DFT results

| compound | symmetry | method | unit-cell edge length a [Å] | c-axis length [Å] | ρ [g/cm³] | mean nearest-neighbour (NN) spacing [Å] |
|---|---|---|---|---|---|---|
| Mg4SnSb | P4/mmm, no. 123 | GGA-PBEsol | 4.776 | 6.848 | 3.590 | 2.917 |